| formula | symmetry | system | method | remark | result |
|---|---|---|---|---|---|
| bare Ru(0001) surface | - | C atom (bonded to 3 H and C; one of 6 alike) of intact adsorbed 2,2,6,6-tetramethyl-3,5-heptanedione (enol), coverage 0.63 per nm² | r2SCAN on r2SCAN+rVV10 geometries | - | ground-state QTAIM charge of C -0.05 e; final-state Bader charge of C, including the core-hole charge -1.11 e; change in adsorbate Bader electron population from the ground state to the core-hole state (overestimates electron transfer) 0.51; initial-state C 1s CLS range over like atoms (max − min) 0.60 eV |
| isolated Ti adatom on Mo(211) | - | - | transition-state theory on RPBE with r2SCAN+rVV10's prefactor | the same calculation in r2SCAN+rVV10 missed its lab check on barriers | per-path rate constant for hopping in the direction with the second-lowest barrier at 25 °C 1.5e-22 s⁻¹; per-path rate constant for hopping in the direction with the second-lowest barrier at 100 °C 1.3e-15 s⁻¹; per-path rate constant for hopping in the direction with the second-lowest barrier at 250 °C 1.1e-07 s⁻¹; per-path rate constant for hopping in the direction with the second-lowest barrier at 400 °C 0.0027 s⁻¹ |
| solution-phase reaction H2O + Ti(OH)(OSiH3)3 → SiH3(OH) + Ti(OH)2(OSiH3)2 (solvent: water) | - | undissociated molecules at 1 mol/L in pure water, no explicit solvent | ωB97M-V/SMD//B3LYP-D4 | checked against only a few measurements | Δ_rG(25 °C) 12.1 kJ/mol; electronic reaction energy 27.4 kJ/mol |
| amorphous In-Ga-Zn-O (In:Ga:Zn = 2:1:3) | - | O atom (of a hydroxyl; neighbours Zn at 2.05 Å (which has 4 O), In at 2.20 Å (6 O), In at 2.50 Å (6 O); H at 0.970 Å; 0.97 Å from the defect) at interstitial H (charge +1; as a hydroxyl; nearest metals Zn at 2.4 Å, In at 2.5 Å, Zn at 2.7 Å, In at 2.7 Å and Ga at 3.0 Å) | LAK with a full core hole on r2SCAN geometries | such values missed their lab check; a learned potential made the glass; includes a lasting rearrangement of the glass | ΔE_onset (O K-edge XAS, relative to the same atom without the defect) 1.61 eV; O K-edge XAS centroid shift vs. the same atom in the defect-free structure 0.61 eV |
| AlOF in the amorphous phase | - | ligand transfer F* + BBr3 → Br* + BFBr2, which hands Br to a top Al atom (originally bonded to 4 F and 2 O), 1.39 nm² cell | HSE06-D3(BJ)//r2SCAN+rVV10 | r2SCAN+rVV10 missed its lab check on barriers; a lower path may exist; one site of one small amorphous model; the saddle may be that of another motion; the starting site has a lower form | reaction barrier with respect to the adsorbed reactant 1.05 eV; transition state energy with respect to the separated reactants 0.33 eV; reverse activation energy from the adsorbed products 0.33 eV |
| vacuum-separated Hf0.5Zr0.5O2 (011) slab containing 8 cation planes and constructed from the non-centrosymmetric orthorhombic structure (space group Pca2_1) | - | polar axis c, Hf and Zr in alternate planes, 1×2 cell, with 1 × (O²⁻ added on the positive face and O²⁻ taken off on the negative face) per 75 Å² cell | r2SCAN on r2SCAN+rVV10 geometries | not checked against measurements; the bare film is only metastable | per-pair energy of adding charges to the surfaces of the bare film (negative means energetically favourable) -1.318 eV |
| ZrSiO4 | I41/amd | La on Zr's site next to La on Zr's site, charge -1, spin 1/2, about Cs symmetry, nucleus: O with 1 Si at 1.62 Å and 2 La at 2.39 to 2.41 Å, with the most spin | DD-PBE0 on HSE06 geometries | - | ¹⁷O hyperfine coupling (A_xx + A_yy + A_zz)/3 -27.5 MHz; anisotropic part b of the ¹⁷O hyperfine interaction (A∥ = a_iso + 2b) -72.6 MHz; ¹⁷O quadrupole coupling constant -8.23 MHz; ∫(ρ↑ − ρ↓) dV over the atom's Voronoi cell 0.452 electrons |
| reaction SiH4* + F* → SiH3* + HF* on Si-terminated Mo5Si3(110) | - | - | r2SCAN+rVV10//rev-vdW-DF2 | the same calculation in rev-vdW-DF2 missed its lab check; only an estimate, as no saddle converged | E_a relative to separately adsorbed reactants 1.51 eV |
| V_Al near the SiO2/Al0.25Ga0.75N interface on the polar faces of Al0.25Ga0.75N | - | 0.6 Å into the Al0.25Ga0.75N from interface 1, the metal face, (0001), of Al0.25Ga0.75N against SiO2, at a site bonded to 3 N + 1 O | TASK | one site in one model; the defect moves or rebonds away from this site; includes a wider rearrangement of the stack; not converged with the cell's size; the same calculation in HSE06 missed its lab check | +3/+2 CTL relative to the Al0.25Ga0.75N VBM 0.83 eV |
| monoclinic Ga2O3 | - | chlorine–calcium defect pair (Cl_O–Ca_Ga), charge +1, spin 1/2, on the O site with 3 Ga at a mean 1.91 Å and the Ga site with 6 O at a mean 2.00 Å, about C1 symmetry, nucleus: Ca with 5 O at 2.11 to 2.36 Å and 1 Cl at 2.55 Å, part of the defect, 2.36 Å from the atom with the most spin | DD-PBE0 on HSE06 geometries | - | ∫(ρ↑ − ρ↓) dV over the atom's Voronoi cell -0.003 electrons |
| abstraction reaction IrH(PF3)4 + H → Ir(PF3)4 + H2 in the gas phase | - | - | PBE0-D3(BJ)//ωB97X-D3(BJ) | the same calculation in ωB97M-V missed its lab check on activation energies; strong spin-orbit coupling is left out | enthalpy of activation at 298 K (doublet pathway, from separated reactants) -5.3 kJ/mol |
| H/1H-MoS2 (one H atom, pristine free-standing monolayer) | - | - | r2SCAN+rVV10 | r2SCAN+rVV10 missed the one such barrier measured | TS energy for crossing the sheet (free-atom reference) 0.22 eV; E_TS for penetration relative to ½ H2 2.55 eV |
| amorphous SiO2 carrying 2.1 O-bound trimethylsilyl groups and 2.1 OH on each square nanometer | - | etch step (*O)3Si(OH) + HF(g) + H2O(g) → (*O)2SiF(OH) + *OH + H2O(g) (HF breaking the Si-O back bond, with H2O as the proton's relay), at the Si that starts bonded to O at 1.60, O at 1.61, O at 1.62 and O at 1.65 Å, whose 1.61 Å bond breaks, 1.45 nm² cell | r2SCAN+rVV10 | one patch of a glass that a learned potential made; one site of one small amorphous model | calculated HOMO–LUMO gap of the thin slab before the step, including surface states 5.60 eV; calculated electronic band gap of the thin slab model at the end of the step, including surface states, with any evolved gas removed 5.62 eV |
| V_O + N near the interface of a-HfO2 on a-In3GaZn2O8 | - | 0.5 Å into the amorphous In3GaZn2O8 from interface 1 | HISS | one site in one model; a lower structure may be missing; the passivant doesn't stay bonded at the defect; includes a wider rearrangement of the stack; not checked against measurements | passivation energy with respect to molecular N2 for E_F at midgap of amorphous In3GaZn2O8 (exothermic < 0) 0.34 eV; reaction energy of passivation by NH3 with release of 3/2 H2, Fermi level at midgap of amorphous In3GaZn2O8 (negative = exothermic) 1.56 eV |
| HfO2(100) | Pca2_1, no. 29 | polar orthorhombic structure, axes b < c < a, 15.7 Å slab, relaxed in the 1×1 cell, cut between atomic planes 0.17 Å apart, with O outermost on both sides, for the O atom 0.20 Å below the outermost atom | r2SCAN | may depend on the slab's thickness; not fully relaxed | atomic displacement along the outward surface normal from the bulk-truncated position 0.18 Å; lateral displacement relative to the bulk-terminated position 0.53 Å; Bader charge -1.28 e; minimum O-Hf distance 1.998 Å |
| bixbyite In2O3 | - | vacancy–magnesium defect pair (V_O–Mg_In), on the In site with 6 O neighbours at a mean 2.19 Å, net spin 1 μB at charge +2 and 0 μB at charge +1, in a metastable form at charge +1 | DD-r2SCAN | such barriers missed their lab check, and real ones can be far lower | classical barrier for electron capture at charge state +2 (configuration-coordinate diagram) 0.31 eV |